amorphous indium gallium oxide with an atomic In:Ga ratio of 2:1, In atom (with a share of the trapped electrons; neighbours O at 2.16, 2.25, 2.25 and 2.27 Å; nearest metal In at 2.86 Å; 1.89 Å from the defect) at an O vacancy holding one H (charge -1; as H on metal; the missing O was bonded to 3 In and 1 Ga; nearest metals In at 1.9 Å, Ga at 2.1 Å, In at 2.1 Å, In at 2.6 Å and In at 3.3 Å)
functional: HSE06 on r²SCAN geometries
remark: such values missed their lab check, which had only other elements; a learned potential made the glass; the structure isn't a minimum in HSE06; it may ionize in a larger cell; metals trap two of the electrons, and in HSE06 such forms are almost never as stable as charge +1
¹¹⁵In nuclear quadrupole coupling constant (C_Q): 140 MHz
electric field gradient asymmetry parameter: 0.72

baddeleyite (zirconium oxide), Y–Ta complex (Y_Zr–Ta_Zr), most stable configuration of each charge state
functional: HSE06
remark: not checked against measurements
ΔE_f (q = 0) at a hydrostatic volume change ΔV/V_0 = -1.5%: 42 meV
ΔE_f (q = 0) at a hydrostatic volume change ΔV/V_0 = +1.5%: -49 meV
formation enthalpy change of the defect in charge state 0 with -2% equibiaxial strain in the (001) plane: 48 meV
formation enthalpy change of the defect in charge state 0 with +2% equibiaxial strain in the (001) plane: -70 meV
ΔE_f (q = 0) at -1% strain under uniaxial stress along [100]: 13 meV
ΔE_f (q = 0) at +1% strain under uniaxial stress along [100]: -15 meV

an extra Be atom in amorphous Ta4N5, relaxed from the largest voids, mean over sites
functional: RPBE on r²SCAN geometries
remark: the same calculation in r2SCAN missed its lab check; a learned potential made the glass; single hops understate the barrier to diffusion
min E_m (single hop): 1.03 eV

TiCpCl3 adsorbed on Si/Ti-terminated Ti5Si3(0001)
functional: rev-vdW-DF2
remark: this method missed its lab check on binding energies; the program warned about an electronic state
harmonic free energy of adsorption at 10 Pa and 200 °C: -1.12 eV
harmonic free energy of adsorption at 10 Pa and 300 °C: -0.83 eV
harmonic free energy of adsorption at 10 Pa and 400 °C: -0.55 eV

HfO2 (polar orthorhombic, No. 29) doped with Y and V on 9.38% and 9.38% of the cation sites respectively, stress-free, Hf26Y3V3O64 SQS supercell, one configuration
functional: PBEsol
remark: the cell is held, and may deform if free; linear only in small fields; functionals disagree widely
direction-averaged clamped-strain static permittivity: 116.1
static relative permittivity ε_r along the long axis a at constant strain: 98.3
strain-clamped static dielectric constant ε_bb: 111.3
ε_33^S (static, polar axis c): 138.8

CH3OH(ads) → CH3(ads) + OH(ads) on Cl-covered Mo(321), initial Cl coverage 7.2 atoms nm⁻², supercell area of 1.11 nm²
functional: harmonic transition-state theory on optB88-vdW//rev-vdW-DF2
remark: the same calculation in rev-vdW-DF2 missed its lab check on clean surfaces' barriers
log10 of the forward rate constant in s⁻¹ at 200 °C: 5.0
log10 of the forward rate constant in s⁻¹ at 300 °C: 6.6
log10 of the forward rate constant in s⁻¹ at 400 °C: 7.7
log10 of the reverse rate constant in s⁻¹ at 300 °C, per site at unit coverages: -6.6

ZnO(10-10) (wurtzite), fluorinated, 11.9 F per square nanometre, O atom (bonded to C, and to Zn of the surface; accepting an H bond from O) of intact adsorbed hexafluoroacetylacetone (enol), surface coverage 0.75 nm⁻²
functional: r²SCAN ΔSCF on r²SCAN+rVV10 geometries
remark: not checked against measurements; the surface is metastable, as it has a lower form; at best metastable, as a reacted form is lower; a bond of the surface opens; less sure, as electrons probably drifted into a level that the hole pulls down
O 1s chemical shift relative to O bonded to C in gas-phase Hhfac: 0.50 eV
O 1s final-state (relaxation) shift relative to O bonded to C in gas-phase hfacH: -1.08 eV

a-In-Sb-O (In:Sb = 5:1) containing an H_i defect, mean value over the sites
functional: HISS + transition-state theory with r²SCAN prefactors
remark: a learned potential made the glass; not checked against measurements; in r2SCAN it would probably ionise first at some sites
log10 rate constant (s⁻¹) at 100 °C for M–H → M′–H transfer over the lowest barrier, q = -1: 5.0
log10 rate constant (s⁻¹) at 250 °C for M–H → M′–H transfer over the lowest barrier, q = -1: 7.3
log10 rate constant (s⁻¹) at 400 °C for M–H → M′–H transfer over the lowest barrier, q = -1: 8.6

amorphous InGaZnO4 slab bearing 6.9 OH per square nanometer of surface, band of the antisymmetric Sn-C stretch of CH3 bonded to Sn (one mode per cell) at the reacting site after the step O-SnMe3* + H2O → O-SnMe2(OH)* + CH4 (earlier: SnMe4 binds at O-H and loses Me as CH4), 1.2 nm² surface cell
functional: rev-vdW-DF2
remark: not checked against measurements; one small patch, and a learned potential made the glass; the product may have lower forms
I_IR per cell (E ⊥ surface): 0.9 km/mol

near-interface Si dangling bond with three C back-bonds at SiO2/4H-SiC(11-20), 0.8 Å into the 4H-SiC from interface 1, total charge 0, reaction: Si-H + H′2 → Si-H′ + HH′
functional: HISS
remark: one path at one site in one model; an end point may not be fully relaxed; the products have a lower arrangement; the same calculation in HSE06 missed its lab check
reverse barrier: 2.68 eV
ΔE_rxn: 0.10 eV

wurtzite GaN [P63mc], Al on Ga's site next to Ca on Ga's site, charge 0, spin 1/2, about C1 symmetry, nucleus: Al with 4 N at 1.84 to 1.91 Å, part of the defect, 5.34 Å from the atom with the most spin
functional: HSE06
remark: the isotropic part lacks core polarization
isotropic hyperfine parameter a for ²⁷Al: -0.31 MHz
b(²⁷Al) = (A_∥ − A_iso)/2: 0.14 MHz

gaseous ZnMe(OMe), name: methoxo(methyl)zinc
functional: binary-encounter-Bethe (BEB) theory on G0W0 levels//ωB97X-D3(BJ)
remark: this method missed its lab check
peak electron-impact TICS: 11.0 Å²

amorphous Ga-Zn oxide (Ga:Zn = 1:2), Zn atom (with a share of the trapped electrons; neighbours O at 1.89, 2.03 and 2.28 Å; nearest metal Zn at 2.47 Å; 3.88 Å from the defect) at interstitial H (charge -1; as a hydroxyl; nearest metals Zn at 2.4 Å, Zn at 2.4 Å, Zn at 2.7 Å, Zn at 2.9 Å and Ga at 3.3 Å)
functional: LAK on r²SCAN geometries
remark: such values missed their lab check; a learned potential made the glass; metals trap two of the electrons, and in HSE06 such forms are almost never as stable as charge +1; includes a lasting rearrangement of the glass
⁶⁷Zn quadrupolar coupling constant C_Q: 33.6 MHz
electric field gradient asymmetry parameter: 0.60

HfO2, recoiling O atom, monoclinic baddeleyite structure, axes a < b < c, β = 99°, bonded to 3 Hf, 192-atom cell at 0 K, kicked about 3° off [010], 40° from pointing at a bonded neighbour, on a line that passes 1.2 Å from the O atom 2.5 Å ahead, one trajectory after a recoil of 22.6 eV
functional: PBEsol on r²SCAN geometries
remark: not checked against measurements
trajectory maximum of E_pot − E_pot(perfect crystal): 14.88 eV

(100) surface of Si0.5Ge0.5 in the 2×1 reconstruction with one Cl at each end of every dimer, etch step (*Ge)(*Si)GeCl2 + HCl(g) → (*Ge)GeCl3 + *SiH (HCl breaking the Ge-Si back bond; once the site has reacted with 1 HCl), at the Ge coordinated before reaction to two Cl (2.17, 2.18 Å), one Si (2.41 Å) and one Ge (2.45 Å), the 2.41 Å bond breaking, 1.22 nm² cell
functional: r²SCAN+rVV10
remark: includes the strain of a crowded layer; its k-points omit Γ, so the gap may be too wide; one random arrangement of the alloy
slab HOMO energy vs. vacuum before the reaction step: -6.32 eV
slab LUMO energy vs. vacuum before the reaction step: -4.79 eV

diamond-cubic Ge [Fd-3m], In on Ge's site next to interstitial F, at the measured lattice, charge 0, C1 but nearly Cs symmetry, local vibrational mode: the highest of 2, mainly a stretch of Ge-F
functional: HSE06
remark: the cell may be too small
harmonic frequency calculated in the 64-atom host supercell with one k-point: 554 cm^-1

In2O3 in the amorphous phase, H atom (neighbours In at 1.84 Å (which has 4 O), In at 2.00 Å (5 O); nearest O at 2.50 and 2.50 Å) at interstitial H (charge -1; as H on metal; nearest metals In at 1.8 Å, In at 2.0 Å, In at 3.1 Å, In at 3.2 Å and In at 3.2 Å)
functional: r2SCAN
remark: such values missed their lab check, which had only other elements; a learned potential made the glass; usually not the lowest form at this charge
electric quadrupole coupling constant C_Q of the ²H nucleus: 0.066 MHz
electric field gradient asymmetry parameter: 0.04

single Cd adatom on a free-standing pristine GaS monolayer
functional: RPBE on r²SCAN+rVV10 geometries
remark: not checked against measurements
energy barrier for passing through the monolayer from the landing site: 3.66 eV

adsorbate-free Ta(110), N atom (bonded to 2 H and C, and to Ta of the surface) of intact adsorbed aniline, surface coverage 0.81 nm⁻²
functional: r²SCAN on r²SCAN+rVV10 geometries
ground-state QTAIM charge of N: -1.33 e
final-state Bader charge of N, including the core-hole charge: -1.35 e
Bader electrons gained by the adsorbate upon core-hole creation (overestimates the charge transfer): 0.67

titanium silicocarbide (Ti3SiC2) [P63/mmc, no. 194], Mg substitutional on Ti, lowest-energy inequivalent site
functional: optB86b-vdW on r²SCAN geometries
remark: not checked against measurements
heat of solution of magnesium (references: bulk Mg and bulk Ti): 2.74 eV

(101)-oriented alpha-cristobalite SiO2 with 4.9 Q3 Si-OH surface sites per nm², band of the O-H stretch of OH bonded to Zr (the 3rd highest in wavenumber of 3 such; one mode per cell) at the reacting site before the step Zr-O-H* + Hf(NMe2)4 → Zr-O-Hf(NMe2)3* + HNMe2 (earlier: ZrCl4 binds at O-H and loses Cl as HCl, then H2O replaces the grafted group's Cl with OH, releasing HCl (three times)), 1.6 nm² surface cell
functional: PBEsol
remark: not checked against measurements
I_IR per cell (E ⊥ surface): 20 km/mol

O vacancy near the amorphous La2O3/amorphous SiO2 interface, site in the amorphous SiO2 film, 4.6 Å off interface 2, CN = 2 (Si)
functional: HSE06
remark: one site in one model; a metastable level; this method missed its lab check
ε(0/-1) − E_VBM, a-La2O3: 4.67 eV
CTL (0/-1) depth below the a-La2O3 CBM: 0.06 eV
ε(0/-1) − E_VBM, a-SiO2: 6.88 eV
CTL (0/-1) depth below the a-SiO2 CBM: 0.60 eV
ε(-1/-2) − E_VBM, a-La2O3: 4.43 eV
CTL (-1/-2) depth below the a-La2O3 CBM: 0.29 eV

surface reaction Rh(CH2CHCH2)(CO)2(ads) → Rh(CH2CHCH2)(CO)(ads) + CO(ads) on Al/Rh-terminated RhAl(110) with preadsorbed Rh at a coverage of 15.8 nm⁻², supercell area of 1.01 nm²
functional: harmonic transition-state theory on RPBE//rev-vdW-DF2
remark: may be too fast, as any rise to the separated fragments isn't counted
log10 of the reactive sticking coefficient at 300 °C: 0.0

amorphous mixed oxide of indium, gallium and zinc in the atomic proportions 1:1:2, O atom (of those within 4 Å) whose 1s level changes most at an O vacancy (charge +2)
functional: r²SCAN with half a core hole
remark: such values missed their lab check; a learned potential made the glass; some sites aren't minima in HSE06; most sites include a lasting rearrangement of the glass
1σ scatter of the O K-edge XAS center-of-gravity shift over 35 sites: 0.27 eV
change in centroid energy of an atom's O K-edge absorption on introducing the defect, averaged over the 3 sites with a first coordination shell of 1 Ga and 2 Zn: 0.01 eV
change in centroid energy of an atom's O K-edge absorption on introducing the defect, averaged over the 5 sites with a first coordination shell of 1 Ga and 3 Zn: -0.18 eV
change in centroid energy of an atom's O K-edge absorption on introducing the defect, averaged over the 3 sites with a first coordination shell of 2 In and 2 Zn: -0.19 eV
centroid shift of the O K-edge X-ray absorption, same atom with versus without the defect, mean over 3 sites bonded to 1 In, 1 Ga and 1 Zn: 0.06 eV
centroid shift of the O K-edge X-ray absorption, same atom with versus without the defect, mean over 5 sites bonded to 1 In, 1 Ga and 2 Zn: -0.01 eV

beta-Si3N4 [P63/m], P on Si's site next to P on Si's site, net spin 1 μB at charge +1 and 0 μB at charge 0, in a metastable form at charge +1
functional: HSE06
remark: it has rearranged away from the named sites; one charge is never the lowest (negative U)
E(+1/0) - E_VBM: 1.70 eV
E_CBM - E(+1/0): 4.07 eV

amorphous gallium zinc oxide with an atomic Ga:Zn ratio of 1:1, Zn atom (bonded to 4 O at 1.87 to 2.28 Å), sample 4, generated by quenching, no defect introduced
functional: r2SCAN
remark: such values missed their lab check; a learned potential made the glass
⁶⁷Zn quadrupolar coupling constant C_Q: 37.2 MHz
electric field gradient asymmetry parameter: 0.71

hydrogen-terminated silicon (111) with one hydrogen atom on each outermost silicon atom, F atom (bonded to Si of the surface; one of 2 alike) of reacted ClF3 (split into ClF (with no bond to the surface) and 2 × F (on Si)), surface coverage 0.87 nm⁻²
functional: HSE06 ΔSCF on r²SCAN+rVV10 geometries
remark: not checked against measurements; other products may be lower
F 1s core-electron binding-energy shift relative to molecular ClF3 in the gas phase, F bound to Cl, mean over 3 atoms: -3.10 eV

adsorbate-free Pt(111), O atom (bonded to C, and to Pt of the surface) of intact adsorbed HCOOH, surface coverage 0.94 nm⁻²
functional: RPBE ΔSCF on r²SCAN+rVV10 geometries
remark: not checked against measurements
O 1s BE shift (after adding the work function of the surface without adsorbates, reference: O attached to C in HCOOH vapor): -1.39 eV

tungsten(IV) selenide (WSe2) [P63/mmc, no. 194], 2H, uniaxial tensile stress along [10-10]
functional: r²SCAN+rVV10
smallest tungsten–selenium separation at maximum stress between atoms that were neighbours at zero strain: 2.52 Å
length of the longest original W–Se bond at the stress maximum: 2.90 Å

amorphous indium gallium oxide with an atomic In:Ga ratio of 1:5, Ga atom (bonded to 4 O at 1.80 to 1.93 Å), sample 8, generated by quenching, no defect introduced
functional: r2SCAN
remark: such values missed their lab check; a learned potential made the glass
⁷¹Ga NMR quadrupolar coupling parameter C_Q: -26.7 MHz
electric field gradient asymmetry parameter: 0.71

the gas-phase protolysis W(CH3)5(NH2) + NH3 → W(CH3)4(NH2)2 + CH4
functional: transition-state theory with Eckart tunneling on ωB97M-V//ωB97X-D3(BJ)
remark: this method missed its lab check on rates
log10 of the ratio of reaction rate to collision rate at 100 °C in the high-pressure limit: -13.6
log10 of the ratio of reaction rate to collision rate at 200 °C in the high-pressure limit: -12.2
log10 of the ratio of reaction rate to collision rate at 300 °C in the high-pressure limit: -11.1
log10 of the ratio of reaction rate to collision rate at 400 °C in the high-pressure limit: -10.3

amorphous gallium zinc oxide with an atomic Ga:Zn ratio of 1:5, Zn atom (bonded to 4 O at 1.92 to 2.08 Å) (the lower in coupling of 2 such), sample 6, generated by quenching, no defect introduced
functional: HSE06 on r²SCAN geometries
remark: such values missed their lab check; a learned potential made the glass
⁶⁷Zn quadrupolar coupling constant C_Q: 22.6 MHz